Computed values

PET-OMat-S+D3(BJ) (machine-learned potential) run on Sn5Ge6Si3 [R3m], -1% biaxial strain in the (0001) plane finished: cell volume per atom = 26 Å³/atom
MACE-MPA-0 (machine-learned potential) run on Co2PtNi [C2/m], +3.6% biaxial strain in the (001) plane finished: elastic strain energy = 28.12 meV/atom, average in-plane stress (tensile positive) = 9.361 GPa
PBEsol run on InScO3 [C2/m], at 5 GPa finished: lowest zone-centre optic mode frequency (negative when imaginary) = 57.22 cm^-1, one-third of the trace of the high-frequency dielectric tensor = 4.584, static refractive index n(0) averaged over directions = 2.141
LDA run on GeSnO4 [Cmmm], +1.5% uniaxial strain along [010] (remark: doubtful: the pseudopotential, basis or grid may have caused an error) finished: lowest zone-centre optic mode frequency (negative when imaginary) = 107.7 cm^-1
Stillinger-Weber (force field) run on Zn4S3Se [P3m1] finished: lowest zone-centre optic mode frequency (negative when imaginary) = 59.32 cm^-1
PBEsol run on Pb5C3 (lead carbide) [Pmm2] finished: mean density of states in a window of roughly ±0.2 eV centred on EF = 0.288 states/eV per atom
PBEsol run on Ni3Y2AsCl [R3m] finished: cell volume per atom = 17 Å³/atom
PBE+D4 run on bismuth selenide, freestanding sheet finished: electron affinity = 5.0 eV
MACE-MPA-0 (machine-learned potential) run on intermetallic Co2FeCd [P4/mmm] (remark: without LO-TO splitting) finished: highest-frequency Γ mode without LO–TO splitting = 218 cm^-1
PBE+U run on manganese silicon nitride [Pna21], +4.5% shear strain between [100] and [001] finished: total magnetic moment per atom = 0.0 Bohr magnetons per atom
revPBE run on Cu2TeSe [P-6m2], -1% biaxial strain in the (0001) plane finished: cell volume per atom = 20 Å³/atom
PBE+D3(BJ) run on MoWSSe3 [P3m1] finished: cell volume per atom = 19 Å³/atom
PBE+D3(BJ) run on 1T-hafnium diselenide, +0.8% uniaxial strain along [11-20] finished: elastic strain energy = 0.511 meV/atom, uniaxial tensile stress (negative in compression) = 0.887 GPa
r2SCAN run on NaAg2FeO3 (sodium silver iron oxide) [P42/mnm] finished: calculated k-mesh bandgap (can be wider than the actual bandgap, values under 0.1 eV given as 0) = 0.67 eV
MACE-MPA-0 (machine-learned potential) run on RbLaPdO3 [Imm2] finished: heat of formation = -1.9 eV atom⁻¹
r2SCAN run on KCuH3 (potassium copper hydride) [I4/mcm], -2.4% uniaxial strain along [110] finished: cell volume per atom = 12 Å³/atom
r2SCAN run on cubic perovskite CsCdF3 [Pm-3m] finished: cell volume per atom = 18 Å³/atom
WC run on MgCdSSe [P3m1] finished: calculated E_gap = 1.4 eV
PBE run on Sc4InN5 [R-3m], +1.6% biaxial strain in the (0001) plane, other dimensions held (remark: doubtful) finished: elastic strain energy = 8.625 meV/atom
rigid-ion Morse (force field) run on BST50 [Amm2], -1.5% biaxial strain in the (001) plane (remark: doubtful) finished: cell volume per atom = 12 Å³/atom
PET-OMat-S (machine-learned potential) run on Li2SnWO6 [R3] finished: c44 = 101.6 GPa, VRH Poisson's ratio = 0.223, polycrystalline longitudinal sound velocity = 6.264 km/s, transverse sound velocity vt of the polycrystalline aggregate = 3.742 km/s, Debye characteristic temperature from elastic data = 556.7 K
PBEsol run on CuFe2Se4 (copper iron selenide) [Fd-3m] finished: total magnetic moment per atom = 0.2 Bohr magnetons per atom
PET-MAD-S 1.6 (machine-learned potential) run on W8SiCN6 [Fmm2], -1% uniaxial strain along [100] finished: cell volume per atom = 11 Å³/atom
PET-OMat-S (machine-learned potential) run on MnAs2O6 [P-31m] (remark: without LO-TO splitting) finished: highest-frequency Γ mode without LO–TO splitting = 698 cm^-1